First-principles data

## Y at the Σ5 (310)/[001] symmetric tilt GB in body-centred cubic Mo, 1 solute atom per 0.78 nm²
RPBE results
remark: the same calculation in r2SCAN missed its lab check
impurity segregation energy from substitutional solution in bulk molybdenum, energetically most favourable site (negative if bound): -1.02 eV